DFT results

## glaserite-type LuO$_{8}$P$_{2}$Rb$_{3}$, neutral V$_\text{P}$, 42-atom supercell, referenced to the pure elements
HSE06 results
remark: doubtful: it includes the strain energy of another functional's geometry
formation energy: 12.8 eV

## monoclinic Al$_{7}$Cu$_{4}$NiO$_{16}$ (space group P2/m), two solute atoms far from each other
r2SCAN results
remark: doubtful
density of states within about 0.4 eV of the Fermi level: 0.295 states/eV per atom
spin polarisation near the Fermi level: -93.79 %
net spin moment of the cell: 6 μB
largest spin moment on one atom: 0.661 μB

## monoclinic Ag$_{3}$AuSb$_{4}$Te$_{4}$ (space group Cm)
PET-OMat-S (machine-learned potential) results
volume: 29 Å³ per atom

## tetragonal ordered Cs$_{0.5}$Li$_{0.5}$I (space group P4/nmm), (001) facet, 10.5 Å thick film
GW (G0W0@PBEsol) results
computed smallest direct gap: 6.133 eV

## LiBa3SrBi3O12 (space group R-3m)
optB88-vdW results
remark: doubtful: it includes the strain energy of another functional's geometry
energy of mixing from LiBa4Bi3O12 and LiSr4Bi3O12 in the Im-3m structure: 0.738 meV/atom

## LaHg2 (space group P6/mmm), (11-20) surface, 10.0 Å film
PBEsol results
density of states within about 0.2 eV of the Fermi level: 0.921 states/eV per atom

## orthorhombic MgSeTe$_{7}$Zn$_{7}$ (space group Pmm2)
PBEsol results
remark: doubtful
static dielectric constant: 11

## orthorhombic AlGaPdRu (space group Pmmm), Hg$_\text{Ga}$, 1/8 substitution
MGGAC results
density of states within about 0.4 eV of the Fermi level: 0.259 states/eV per atom

## cubic O$_{6}$PbRa$_{2}$Te (space group Fm$\bar{3}$m), (110) facet, 6.2 Å thick film
r2SCAN results
electron affinity: 2.4 eV

## monoclinic Mo$_{3}$S$_{2}$Te$_{6}$W (space group Cm), neutral V$_\text{Te}$ (site 3 of 6), calculated in a cell of 24 atoms
r2SCAN results
computed gap between filled and empty levels: 0.043 eV

## AlLiSe2 (110) (space group #122), 8.3 Å slab
LDA results
electron affinity: 3.5 eV

## L12 MnPt$_{3}$ (space group Pm$\bar{3}$m), Pb$_\text{Mn}$, 1/8 substitution
HSE06 results
spin polarisation near the Fermi level: 10.32 %
net spin moment of the cell: 36.1 μB
largest spin moment on one atom: 4.351 μB

## HfTi2Mn8Zn (space group P3m1)
SOGGA11 results
density of states within about 0.4 eV of the Fermi level: 1.292 states/eV per atom

## In3Al3SeSTe4 (space group Cm)
OFR2 results
remark: doubtful
mean electron effective mass: 0.32 electron masses

## cubic MoNb$_{2}$Ru (space group Fm$\bar{3}$m), Pb$_\text{Mo}$, 1/8 substitution
PBEsol results
density of states within about 0.4 eV of the Fermi level: 0.636 states/eV per atom

## orthorhombic Hf$_{3}$MnZr$_{2}$ (space group Cmmm), (100) facet, 9.7 Å thick film
LDA results
remark: doubtful: it includes the strain energy of another functional's geometry
surface energy: 1.8 J/m²